Relaxed structures from a DFT study of these cases:
- the reaction Zr(NH2)3* + F* + NH3(g) → Zr(NH2)4* + HF(g) at a top Zr atom (originally bonded to 6 F; already out on the surface, 6.4 Å from its lattice site) on fluorinated monoclinic ZrO2(-111), with 18.0 F per nm²
- the reaction Zr(NH2)4* → Zr vacancy + Zr(NH2)4(g) at a top Zr atom (originally bonded to 6 F; already out on the surface, 6.4 Å from its lattice site) on fluorinated monoclinic ZrO2(-111), with 18.0 F per nm²
- the reaction Zr* + 4 F* → Zr vacancy + ZrF4(g) at a top Zr atom (originally bonded to 6 F; already out on the surface, 6.4 Å from its lattice site) on fluorinated monoclinic ZrO2(-111), with 18.0 F per nm²
- the reaction Zr* + 4 F* + 4 NH3(g) → Zr vacancy + Zr(NH2)4(g) + 4 HF(g) at a top Zr atom (originally bonded to 6 F; already out on the surface, 6.4 Å from its lattice site) on fluorinated monoclinic ZrO2(-111), with 18.0 F per nm²
- a top Zr atom (originally bonded to 6 F; already out on the surface, 6.4 Å from its lattice site) carrying 3 NH2 (the surface has 3 F fewer) on fluorinated monoclinic ZrO2(-111), with 18.0 F per nm²
- a top Zr atom (originally bonded to 6 F; already out on the surface, 6.4 Å from its lattice site) carrying 4 NH2 (the surface has 4 F fewer) on fluorinated monoclinic ZrO2(-111), with 18.0 F per nm²

They can include metastable forms and reference structures, such as a clean host or a free molecule. Learned potentials proposed many of the starting structures, and made any amorphous part.

A slab (F44H8N4O48Zr36), relaxed in r2SCAN+rVV10 with the first 48 atoms held:
140
Lattice="11.9703 0 0 -4.9808 11.1149 0 0 0 30" pbc="T T F"
F 9.416 1.998 6.005
F 3.769 5.708 6.004
F -1.879 9.416 6
F 6.556 1.361 6.582
F 0.907 5.067 6.582
F 7.224 8.771 6.582
F 2.499 2.951 6.812
F 8.819 6.657 6.812
F 3.168 10.36 6.813
F -0.054 2.424 6.918
F 6.268 6.127 6.92
F 0.618 9.832 6.919
F 1.662 0.015 7.116
F 7.983 3.722 7.116
F 2.332 7.427 7.116
F 10.669 0.321 7.457
F 5.018 4.027 7.457
F -0.633 7.733 7.457
Zr 9.733 2.516 7.792
Zr 4.082 6.221 7.793
Zr -1.568 9.925 7.79
O 4.276 0.652 7.855
O -1.375 4.358 7.854
O 4.945 8.062 7.856
Zr 6.382 0.217 8.083
Zr 0.73 3.923 8.081
Zr 7.05 7.628 8.082
Zr 3.832 2.529 8.253
Zr -1.818 6.235 8.253
Zr 4.502 9.94 8.254
F 8.421 0.907 8.529
F 2.77 4.612 8.528
F -2.88 8.319 8.529
Zr 0.496 0.382 8.725
Zr 6.815 4.087 8.724
Zr 1.165 7.793 8.724
F 1.828 2.098 8.913
F 8.149 5.802 8.914
F 2.499 9.507 8.915
O 5.924 2.207 8.965
O 0.273 5.912 8.964
O 6.593 9.617 8.966
O -0.662 2.122 9.224
O 5.658 5.827 9.225
O 0.008 9.533 9.225
O 8.57 3.279 9.473
O 2.92 6.984 9.473
O -2.73 10.69 9.473
O 3.855 2.969 10.205
O -1.792 6.658 10.19
O 4.519 10.378 10.192
O 6.662 0.256 10.529
O 1.011 3.948 10.533
O 7.321 7.645 10.51
O 0.22 0.294 10.834
O 6.548 3.996 10.845
O 0.888 7.686 10.843
Zr 5.554 2.038 11.145
Zr -0.085 5.717 11.131
Zr 6.217 9.432 11.122
O 4.251 0.467 11.297
O -1.399 4.157 11.331
Zr 6.029 6.066 11.349
O 4.909 7.868 11.29
Zr 0.386 9.782 11.339
Zr -0.276 2.358 11.359
Zr 2.955 7.243 11.543
Zr -2.69 10.968 11.52
O 9.718 1.742 11.575
Zr 8.618 3.553 11.555
O 4.062 5.439 11.571
O -1.574 9.144 11.578
Zr 8.438 0.167 11.74
Zr -2.875 7.579 11.705
Zr 2.785 3.858 11.78
O 1.8 1.894 12.009
O 8.101 5.608 12.037
O 2.429 9.312 12.02
O -3.989 9.393 12.346
O 7.33 1.985 12.396
O 1.663 5.641 12.416
O 4.506 2.937 12.714
O -1.201 6.584 12.662
O 5.167 10.325 12.663
O -0.232 2.587 13.426
O 6.06 6.374 13.411
O 0.421 10.119 13.409
O 3.319 7.507 13.647
O 2.627 0.026 13.657
O 8.929 3.809 13.78
O -3.247 7.454 13.82
O 2.376 3.664 13.939
F 0.84 7.53 13.897
O 3.075 11.066 13.862
F 0.155 0.042 14.138
Zr 2.144 9.227 14.137
Zr 1.482 1.79 14.168
F 6.489 3.79 14.231
Zr 7.839 5.561 14.165
F -0.208 4.962 14.45
F 5.571 1.374 14.525
F 6.219 8.766 14.477
Zr -1.181 7.058 14.607
Zr -3.593 9.399 14.61
Zr 7.697 1.97 14.677
Zr 4.436 3.381 14.716
Zr 1.926 5.708 14.741
Zr 5.098 10.719 14.657
O 9.739 1.515 14.874
O 3.998 5.293 14.947
O -1.554 8.96 14.983
Zr 4.882 7.11 15.116
Zr -0.734 10.818 15.143
Zr -1.373 3.321 15.302
F 3.273 1.806 15.428
F 3.882 9.246 15.451
F 6.59 5.903 15.774
N -2.612 5.973 15.771
F 0.986 9.583 15.763
N 0.361 2.082 16.004
F 0.259 6.682 16.018
F 2.72 7.155 15.962
F -2.906 10.817 15.973
F 7.439 0.781 16.197
F 8.01 8.408 16.228
N 8.534 3.176 16.321
F 1.775 4.543 16.291
H 8.829 6.69 16.287
F 6.086 10.604 16.345
H 0.073 1.195 16.423
F 5.378 3.176 16.397
H -2.105 5.384 16.489
H 8.095 4.033 16.649
H 0.853 2.593 16.732
F 5.158 7.577 16.93
F 4.525 0.136 16.961
H 8.505 2.54 17.114
N -1.04 4.218 17.169
H -0.138 4.61 17.418
H -1.542 3.988 18.017

A slab (F44H8N4O48Zr36), relaxed in r2SCAN+rVV10 with the first 48 atoms held:
140
Lattice="11.9703 0 0 -4.9808 11.1149 0 0 0 30" pbc="T T F"
F 9.416 1.998 6.005
F 3.769 5.708 6.004
F -1.879 9.416 6
F 6.556 1.361 6.582
F 0.907 5.067 6.582
F 7.224 8.771 6.582
F 2.499 2.951 6.812
F 8.819 6.657 6.812
F 3.168 10.36 6.813
F -0.054 2.424 6.918
F 6.268 6.127 6.92
F 0.618 9.832 6.919
F 1.662 0.015 7.116
F 7.983 3.722 7.116
F 2.332 7.427 7.116
F 10.669 0.321 7.457
F 5.018 4.027 7.457
F -0.633 7.733 7.457
Zr 9.733 2.516 7.792
Zr 4.082 6.221 7.793
Zr -1.568 9.925 7.79
O 4.276 0.652 7.855
O -1.375 4.358 7.854
O 4.945 8.062 7.856
Zr 6.382 0.217 8.083
Zr 0.73 3.923 8.081
Zr 7.05 7.628 8.082
Zr 3.832 2.529 8.253
Zr -1.818 6.235 8.253
Zr 4.502 9.94 8.254
F 8.421 0.907 8.529
F 2.77 4.612 8.528
F -2.88 8.319 8.529
Zr 0.496 0.382 8.725
Zr 6.815 4.087 8.724
Zr 1.165 7.793 8.724
F 1.828 2.098 8.913
F 8.149 5.802 8.914
F 2.499 9.507 8.915
O 5.924 2.207 8.965
O 0.273 5.912 8.964
O 6.593 9.617 8.966
O -0.662 2.122 9.224
O 5.658 5.827 9.225
O 0.008 9.533 9.225
O 8.57 3.279 9.473
O 2.92 6.984 9.473
O -2.73 10.69 9.473
O 3.858 2.968 10.198
O -1.794 6.658 10.19
O 4.519 10.381 10.196
O 6.665 0.248 10.526
O 1.003 3.945 10.518
O 7.319 7.652 10.513
O 0.22 0.294 10.834
O 6.547 3.996 10.844
O 0.889 7.687 10.841
Zr 5.571 2.025 11.125
Zr -0.092 5.717 11.13
Zr 6.209 9.438 11.129
O 4.258 0.466 11.303
O -1.398 4.156 11.344
O 4.905 7.868 11.288
Zr 0.387 9.775 11.335
Zr -0.279 2.356 11.359
Zr 6.033 6.07 11.351
Zr 2.956 7.237 11.54
Zr -2.689 10.971 11.518
O 9.723 1.744 11.575
Zr 8.614 3.551 11.566
O 4.07 5.434 11.583
O -1.58 9.147 11.564
Zr -2.876 7.586 11.704
Zr 8.44 0.175 11.758
Zr 2.768 3.86 11.754
O 1.8 1.898 12.007
O 8.103 5.614 12.032
O 2.442 9.304 12.021
O 7.337 1.979 12.381
O 1.661 5.635 12.396
O -3.991 9.404 12.353
O 4.483 2.925 12.682
O -1.197 6.592 12.664
O 5.163 10.332 12.679
O -0.222 2.58 13.432
O 6.08 6.433 13.41
O 0.401 10.048 13.399
O 2.634 0.034 13.659
O 3.314 7.469 13.66
O 8.939 3.83 13.795
O -3.234 7.468 13.819
O 2.396 3.67 13.921
F 0.86 7.5 13.906
O 3.05 11.07 13.876
F 6.488 3.851 13.995
Zr 2.148 9.219 14.123
F 0.153 0.049 14.177
Zr 1.498 1.799 14.178
Zr 7.858 5.579 14.161
F 5.557 1.288 14.37
F -0.185 4.963 14.447
F 6.223 8.795 14.508
Zr 4.498 3.364 14.622
Zr -1.162 7.06 14.611
Zr -3.591 9.407 14.611
Zr 1.955 5.692 14.743
Zr 5.076 10.739 14.679
Zr 7.626 1.997 14.753
O 9.698 1.531 14.869
O 4.048 5.248 14.966
O -1.554 8.957 15.003
Zr 4.9 7.098 15.109
Zr -0.726 10.807 15.133
Zr -1.37 3.32 15.285
F 3.329 1.845 15.43
F 3.878 9.226 15.442
F 6.592 5.834 15.765
N -2.597 5.982 15.774
F 0.995 9.575 15.756
N 0.371 2.083 16.006
F 0.284 6.678 16.023
F 2.775 7.096 15.994
F -2.881 10.838 15.972
F 5.816 2.961 16.092
F 7.446 0.745 16.22
F 8.016 8.426 16.235
N 8.581 3.176 16.35
F 1.798 4.527 16.29
H 8.849 6.7 16.293
H 0.081 1.197 16.427
F 6.025 10.656 16.389
H -2.087 5.386 16.49
H 0.851 2.604 16.734
H 8.139 4.022 16.699
F 4.57 0.174 16.936
F 5.225 7.584 16.912
H 8.573 2.526 17.133
N -1.016 4.235 17.148
H -0.115 4.638 17.381
H -1.475 3.949 18.003

A slab (F44H8N4O48Zr36), relaxed in r2SCAN+rVV10 with the first 48 atoms held:
140
Lattice="11.9703 0 0 -4.9808 11.1149 0 0 0 30" pbc="T T F"
F 9.416 1.998 6.005
F 3.769 5.708 6.004
F -1.879 9.416 6
F 6.556 1.361 6.582
F 0.907 5.067 6.582
F 7.224 8.771 6.582
F 2.499 2.951 6.812
F 8.819 6.657 6.812
F 3.168 10.36 6.813
F -0.054 2.424 6.918
F 6.268 6.127 6.92
F 0.618 9.832 6.919
F 1.662 0.015 7.116
F 7.983 3.722 7.116
F 2.332 7.427 7.116
F 10.669 0.321 7.457
F 5.018 4.027 7.457
F -0.633 7.733 7.457
Zr 9.733 2.516 7.792
Zr 4.082 6.221 7.793
Zr -1.568 9.925 7.79
O 4.276 0.652 7.855
O -1.375 4.358 7.854
O 4.945 8.062 7.856
Zr 6.382 0.217 8.083
Zr 0.73 3.923 8.081
Zr 7.05 7.628 8.082
Zr 3.832 2.529 8.253
Zr -1.818 6.235 8.253
Zr 4.502 9.94 8.254
F 8.421 0.907 8.529
F 2.77 4.612 8.528
F -2.88 8.319 8.529
Zr 0.496 0.382 8.725
Zr 6.815 4.087 8.724
Zr 1.165 7.793 8.724
F 1.828 2.098 8.913
F 8.149 5.802 8.914
F 2.499 9.507 8.915
O 5.924 2.207 8.965
O 0.273 5.912 8.964
O 6.593 9.617 8.966
O -0.662 2.122 9.224
O 5.658 5.827 9.225
O 0.008 9.533 9.225
O 8.57 3.279 9.473
O 2.92 6.984 9.473
O -2.73 10.69 9.473
O 3.83 2.964 10.22
O -1.798 6.617 10.2
O 4.525 10.402 10.183
O 6.616 0.239 10.505
O 0.991 3.919 10.539
O 7.342 7.667 10.496
O 0.237 0.281 10.809
O 6.541 4.013 10.834
O 0.895 7.698 10.849
Zr -0.063 5.693 11.134
Zr 6.226 9.43 11.128
Zr 5.5 2.049 11.159
O 4.917 7.876 11.238
Zr -0.303 2.29 11.342
Zr 6.029 6.082 11.305
O 4.223 0.471 11.367
Zr 0.382 9.783 11.37
O 9.664 1.744 11.545
Zr 8.594 3.571 11.533
O -1.357 4.107 11.513
O 4.078 5.44 11.544
Zr 2.962 7.235 11.529
O -1.577 9.166 11.592
Zr -2.711 10.972 11.565
Zr 8.395 0.16 11.694
Zr -2.862 7.585 11.716
Zr 2.794 3.859 11.835
O 8.104 5.658 11.997
O 2.459 9.341 12.032
O 1.777 1.95 12.09
O 7.267 1.977 12.313
O 1.699 5.648 12.374
O -3.992 9.393 12.381
O -1.149 6.622 12.634
O 5.14 10.307 12.648
O 4.519 2.971 12.781
O -0.348 1.436 13.34
O 6.049 6.396 13.37
O 0.522 10.192 13.436
O 3.36 7.508 13.578
O 8.572 3.789 13.652
O -2.442 11.101 13.756
O 8.129 0.123 13.915
O -3.18 7.38 13.859
F 0.864 7.579 13.949
O 2.313 3.642 14.013
Zr 7.753 5.595 14.119
Zr 2.284 9.239 14.145
Zr 1.398 1.724 14.251
F 0.013 5.017 14.308
Zr 10.329 0.078 14.454
Zr 7.745 2.118 14.494
F 6.386 3.879 14.615
Zr -1.135 6.869 14.602
F 6.432 8.778 14.577
F 5.654 1.452 14.7
Zr -3.409 9.288 14.744
Zr 1.941 5.764 14.775
Zr 4.325 3.419 14.851
O 4.014 5.389 14.921
O -1.346 8.836 14.885
O 9.67 1.879 14.966
Zr 4.921 7.251 15.067
F 4.162 9.358 15.146
F -4.608 10.991 15.137
Zr -0.61 10.783 15.197
F 3.258 1.705 15.437
F 9.463 5.578 15.476
F 6.69 6.155 15.766
F 2.659 7.45 15.825
F 1.209 9.731 15.795
F 0.227 6.626 16.083
N 0.36 2.281 16.16
F -2.45 10.545 16.206
H 0.638 3.235 16.406
F 1.95 4.697 16.389
F -3.672 8.288 16.354
F 10.249 0.025 16.515
N 7.783 2.251 16.704
F 4.92 3.327 16.675
F 4.863 0.287 16.936
H 0.835 1.707 16.864
F 5.018 7.594 16.93
H 7.387 1.404 17.122
Zr 10.111 2.244 17.075
H 7.223 2.989 17.127
H -1.933 5.002 17.456
N -1.721 4.1 17.861
N 10.383 1.268 18.82
H -1.349 4.263 18.79
H 10.471 0.265 18.916
H 10.406 1.7 19.735

A slab (F44H8N4O48Zr36), relaxed in r2SCAN+rVV10 with the first 48 atoms held:
140
Lattice="11.9703 0 0 -4.9808 11.1149 0 0 0 30" pbc="T T F"
F 9.416 1.998 6.005
F 3.769 5.708 6.004
F -1.879 9.416 6
F 6.556 1.361 6.582
F 0.907 5.067 6.582
F 7.224 8.771 6.582
F 2.499 2.951 6.812
F 8.819 6.657 6.812
F 3.168 10.36 6.813
F -0.054 2.424 6.918
F 6.268 6.127 6.92
F 0.618 9.832 6.919
F 1.662 0.015 7.116
F 7.983 3.722 7.116
F 2.332 7.427 7.116
F 10.669 0.321 7.457
F 5.018 4.027 7.457
F -0.633 7.733 7.457
Zr 9.733 2.516 7.792
Zr 4.082 6.221 7.793
Zr -1.568 9.925 7.79
O 4.276 0.652 7.855
O -1.375 4.358 7.854
O 4.945 8.062 7.856
Zr 6.382 0.217 8.083
Zr 0.73 3.923 8.081
Zr 7.05 7.628 8.082
Zr 3.832 2.529 8.253
Zr -1.818 6.235 8.253
Zr 4.502 9.94 8.254
F 8.421 0.907 8.529
F 2.77 4.612 8.528
F -2.88 8.319 8.529
Zr 0.496 0.382 8.725
Zr 6.815 4.087 8.724
Zr 1.165 7.793 8.724
F 1.828 2.098 8.913
F 8.149 5.802 8.914
F 2.499 9.507 8.915
O 5.924 2.207 8.965
O 0.273 5.912 8.964
O 6.593 9.617 8.966
O -0.662 2.122 9.224
O 5.658 5.827 9.225
O 0.008 9.533 9.225
O 8.57 3.279 9.473
O 2.92 6.984 9.473
O -2.73 10.69 9.473
O 3.854 2.979 10.214
O -1.792 6.646 10.198
O 4.518 10.376 10.196
O 6.645 0.246 10.507
O 7.332 7.66 10.499
O 1.018 3.947 10.558
O 0.228 0.282 10.839
O 6.548 4.002 10.84
O 0.894 7.689 10.85
Zr 5.526 2.039 11.148
Zr -0.069 5.71 11.146
Zr 6.23 9.432 11.126
O 4.243 0.46 11.318
Zr 6.026 6.075 11.32
O 4.917 7.881 11.282
Zr 0.376 9.782 11.339
Zr -0.259 2.343 11.353
O -1.389 4.153 11.386
O 9.677 1.739 11.534
Zr 8.617 3.555 11.526
Zr 2.964 7.231 11.545
O 4.077 5.438 11.556
O -1.582 9.149 11.584
Zr -2.698 10.975 11.553
Zr 8.422 0.163 11.713
Zr -2.864 7.574 11.717
Zr 2.8 3.84 11.829
O 1.864 1.898 12.006
O 8.088 5.634 12.021
O 2.423 9.335 12.03
O 7.285 1.956 12.352
O 1.703 5.651 12.411
O -4.011 9.365 12.393
O -1.177 6.615 12.664
O 5.184 10.365 12.684
O 4.533 2.926 12.771
O -0.282 2.234 13.347
O 6.027 6.372 13.398
O 0.427 10.143 13.428
O 3.36 7.573 13.622
O 8.666 3.75 13.692
O -2.435 11.087 13.709
O 8.05 0.012 13.933
O -3.234 7.376 13.86
O 2.33 3.62 14.004
F 0.819 7.522 14.008
Zr 7.744 5.558 14.126
Zr 2.142 9.21 14.131
Zr 1.346 1.774 14.225
F -0.061 5.01 14.326
Zr 7.833 2.095 14.504
F 6.408 3.829 14.506
Zr -1.2 6.859 14.644
F 6.187 8.791 14.615
F -4.8 11.041 14.562
Zr -3.505 9.308 14.65
Zr 5.08 10.771 14.652
F 5.743 1.399 14.785
Zr 4.373 3.35 14.817
Zr 1.867 5.653 14.792
O 3.969 5.299 14.91
O 9.713 1.567 15.001
O -1.457 8.836 14.953
Zr 4.836 7.115 15.129
Zr -0.721 10.765 15.176
F 3.295 1.684 15.39
F 9.368 5.636 15.528
F 3.868 9.3 15.466
F 6.635 6.042 15.783
F 1.102 9.697 15.802
F 2.643 7.209 15.908
F 0.142 6.597 16.132
F -2.719 10.64 16.095
N 0.506 2.031 16.29
F 8.053 8.381 16.275
F 1.811 4.575 16.401
F 4.998 3.309 16.637
F 5.609 10.971 16.632
N 7.974 2.538 16.677
H 0.931 2.883 16.664
H 0.929 1.274 16.835
F 4.636 0.157 16.974
H 7.617 3.452 16.952
F 5.016 7.532 16.971
Zr 10.289 2.109 17.058
H 7.407 1.907 17.248
H -0.424 4.568 17.428
N -1.278 4.032 17.527
H -1.981 4.65 17.919
N 10.162 1.272 18.892
H 10.101 0.275 19.054
H 10.172 1.759 19.778

A slab (F44H8N4O48Zr36), relaxed in r2SCAN+rVV10 with the first 48 atoms held:
140
Lattice="11.9703 0 0 -4.9808 11.1149 0 0 0 30" pbc="T T F"
F 9.416 1.998 6.005
F 3.769 5.708 6.004
F -1.879 9.416 6
F 6.556 1.361 6.582
F 0.907 5.067 6.582
F 7.224 8.771 6.582
F 2.499 2.951 6.812
F 8.819 6.657 6.812
F 3.168 10.36 6.813
F -0.054 2.424 6.918
F 6.268 6.127 6.92
F 0.618 9.832 6.919
F 1.662 0.015 7.116
F 7.983 3.722 7.116
F 2.332 7.427 7.116
F 10.669 0.321 7.457
F 5.018 4.027 7.457
F -0.633 7.733 7.457
Zr 9.733 2.516 7.792
Zr 4.082 6.221 7.793
Zr -1.568 9.925 7.79
O 4.276 0.652 7.855
O -1.375 4.358 7.854
O 4.945 8.062 7.856
Zr 6.382 0.217 8.083
Zr 0.73 3.923 8.081
Zr 7.05 7.628 8.082
Zr 3.832 2.529 8.253
Zr -1.818 6.235 8.253
Zr 4.502 9.94 8.254
F 8.421 0.907 8.529
F 2.77 4.612 8.528
F -2.88 8.319 8.529
Zr 0.496 0.382 8.725
Zr 6.815 4.087 8.724
Zr 1.165 7.793 8.724
F 1.828 2.098 8.913
F 8.149 5.802 8.914
F 2.499 9.507 8.915
O 5.924 2.207 8.965
O 0.273 5.912 8.964
O 6.593 9.617 8.966
O -0.662 2.122 9.224
O 5.658 5.827 9.225
O 0.008 9.533 9.225
O 8.57 3.279 9.473
O 2.92 6.984 9.473
O -2.73 10.69 9.473
O 3.853 2.972 10.204
O -1.805 6.665 10.2
O 4.53 10.403 10.198
O 6.681 0.249 10.541
O 1.002 3.941 10.53
O 7.341 7.641 10.551
O 0.219 0.304 10.824
O 6.552 4 10.825
O 0.896 7.711 10.84
Zr 5.552 2.024 11.139
O 4.247 0.458 11.232
Zr -0.107 5.745 11.163
O 4.906 7.864 11.232
Zr 6.22 9.433 11.151
Zr -0.258 2.359 11.292
O -1.403 4.151 11.335
Zr 6.035 6.078 11.34
Zr 0.39 9.789 11.337
Zr 8.614 3.546 11.488
Zr 2.962 7.242 11.526
Zr -2.695 10.999 11.539
O 9.751 1.75 11.643
O 4.09 5.424 11.618
O -1.556 9.168 11.61
Zr 8.455 0.155 11.78
Zr 2.779 3.838 11.797
Zr -2.841 7.592 11.781
O 1.74 1.916 12.068
O 8.101 5.572 12.081
O 2.446 9.317 12.061
O 7.341 2.001 12.383
O 1.672 5.672 12.36
O -3.962 9.416 12.354
O 4.494 2.816 12.708
O -1.179 6.611 12.689
O 5.148 10.27 12.691
F -0.193 2.725 13.383
O 6.09 6.537 13.392
O 0.517 10.26 13.41
O 2.733 0.102 13.641
O 3.319 7.483 13.616
F 8.9 3.743 13.692
O 8.125 0.053 13.932
O 2.456 3.728 13.927
O -3.24 7.465 13.901
F 0.772 7.624 14.068
O 0.198 0.156 14.243
Zr 7.714 5.56 14.158
Zr 2.203 9.224 14.16
Zr 1.46 1.774 14.332
O 6.506 3.889 14.278
Zr 7.657 2.074 14.647
F 0.013 5.268 14.58
F 6.286 8.882 14.641
Zr -3.547 9.509 14.621
Zr 4.568 3.444 14.667
Zr 2.023 5.735 14.663
Zr -1.251 7.015 14.749
Zr 5.263 10.922 14.694
F 9.785 1.784 14.883
O -1.475 9.039 14.901
O 4.122 5.39 14.954
Zr -0.673 10.909 15.021
O 5.753 1.515 15.117
Zr 4.902 7.231 15.102
F 3.997 9.286 15.342
F 3.338 1.861 15.416
F 9.376 5.585 15.47
F 6.702 6.199 15.82
F 2.515 7.413 15.835
F 1.121 9.826 15.806
F 0.69 2.357 15.967
F -2.812 10.972 15.967
F -3.796 8.583 16.289
F 1.932 4.85 16.357
F -0.359 7.049 16.457
N 7.667 3.229 16.581
H 7.42 4.211 16.646
F 5.701 10.788 16.566
N 7.887 0.763 16.652
H 2.799 10.867 16.671
N 4.87 3.493 16.986
F 4.896 7.398 16.999
H 8.537 3.125 17.099
H 8.747 0.955 17.16
H 5.221 4.417 17.232
N 4.541 0.168 17.259
Zr 6.095 1.744 17.426
H 3.929 3.466 17.385
H 3.619 0.393 17.63
H -0.165 10.414 17.716
F 6.424 1.78 19.297

A slab (F44H8N4O48Zr36), relaxed in r2SCAN+rVV10 with the first 48 atoms held:
140
Lattice="11.9703 0 0 -4.9808 11.1149 0 0 0 30" pbc="T T F"
F 9.416 1.998 6.005
F 3.769 5.708 6.004
F -1.879 9.416 6
F 6.556 1.361 6.582
F 0.907 5.067 6.582
F 7.224 8.771 6.582
F 2.499 2.951 6.812
F 8.819 6.657 6.812
F 3.168 10.36 6.813
F -0.054 2.424 6.918
F 6.268 6.127 6.92
F 0.618 9.832 6.919
F 1.662 0.015 7.116
F 7.983 3.722 7.116
F 2.332 7.427 7.116
F 10.669 0.321 7.457
F 5.018 4.027 7.457
F -0.633 7.733 7.457
Zr 9.733 2.516 7.792
Zr 4.082 6.221 7.793
Zr -1.568 9.925 7.79
O 4.276 0.652 7.855
O -1.375 4.358 7.854
O 4.945 8.062 7.856
Zr 6.382 0.217 8.083
Zr 0.73 3.923 8.081
Zr 7.05 7.628 8.082
Zr 3.832 2.529 8.253
Zr -1.818 6.235 8.253
Zr 4.502 9.94 8.254
F 8.421 0.907 8.529
F 2.77 4.612 8.528
F -2.88 8.319 8.529
Zr 0.496 0.382 8.725
Zr 6.815 4.087 8.724
Zr 1.165 7.793 8.724
F 1.828 2.098 8.913
F 8.149 5.802 8.914
F 2.499 9.507 8.915
O 5.924 2.207 8.965
O 0.273 5.912 8.964
O 6.593 9.617 8.966
O -0.662 2.122 9.224
O 5.658 5.827 9.225
O 0.008 9.533 9.225
O 8.57 3.279 9.473
O 2.92 6.984 9.473
O -2.73 10.69 9.473
O 3.847 2.972 10.208
O -1.804 6.653 10.197
O 4.529 10.405 10.196
O 6.671 0.26 10.535
O 1.001 3.93 10.528
O 7.341 7.638 10.537
O 0.221 0.303 10.824
O 6.552 3.998 10.825
O 0.89 7.707 10.837
Zr 5.542 2.029 11.139
Zr -0.08 5.732 11.145
O 4.242 0.458 11.246
O 4.913 7.86 11.222
Zr 6.212 9.432 11.15
Zr -0.26 2.353 11.291
Zr 6.031 6.073 11.34
Zr 0.386 9.79 11.332
O -1.394 4.153 11.364
Zr 8.615 3.547 11.488
Zr 2.961 7.238 11.538
Zr -2.697 10.988 11.54
O 9.74 1.755 11.616
O 4.098 5.42 11.615
O -1.564 9.16 11.6
Zr 8.452 0.162 11.771
Zr 2.775 3.849 11.821
Zr -2.864 7.594 11.756
O 2.433 9.335 12.028
O 1.745 1.904 12.083
O 8.098 5.572 12.086
O 1.69 5.669 12.336
O -3.971 9.405 12.35
O 7.335 2.006 12.386
O 4.48 2.824 12.719
O -1.179 6.633 12.661
O 5.155 10.289 12.69
F -0.241 2.593 13.388
O 6.081 6.512 13.402
O 0.504 10.244 13.412
O 3.391 7.579 13.582
O 2.737 0.044 13.659
F 8.889 3.743 13.704
O 8.121 0.049 13.921
O -3.23 7.451 13.883
O 2.406 3.706 13.955
F 0.824 7.598 13.967
Zr 2.226 9.231 14.13
Zr 7.703 5.554 14.169
O 0.219 0.095 14.295
Zr 1.464 1.734 14.323
O 6.488 3.882 14.295
F -0.024 5.098 14.327
Zr 7.642 2.063 14.646
Zr -1.198 6.966 14.64
Zr -3.538 9.461 14.64
Zr 4.543 3.441 14.676
F 6.271 8.855 14.65
Zr 5.267 10.904 14.708
Zr 1.888 5.661 14.838
F 9.766 1.763 14.895
O 4.041 5.376 14.947
O -1.431 8.95 14.965
Zr -0.66 10.866 15.041
O 5.742 1.496 15.125
Zr 4.859 7.211 15.097
F 3.333 1.83 15.42
F 3.982 9.303 15.381
F 9.424 5.612 15.465
F 6.686 6.168 15.829
F 2.586 7.361 15.826
F 1.13 9.769 15.801
F 0.678 2.314 15.955
F -2.749 10.889 15.998
F 0.12 6.68 16.136
F -3.817 8.546 16.304
F 1.929 4.684 16.466
N 7.675 3.22 16.582
F 5.687 10.808 16.588
N 7.866 0.746 16.651
H 7.435 4.203 16.654
H 2.757 10.852 16.657
N 4.869 3.496 16.988
F 4.896 7.398 16.999
H 8.739 0.911 17.148
H 8.547 3.103 17.093
H 5.224 4.421 17.225
N 4.578 0.143 17.279
Zr 6.097 1.75 17.433
H 3.932 3.471 17.398
H 3.655 0.349 17.658
H -0.103 10.401 17.742
F 6.423 1.799 19.305
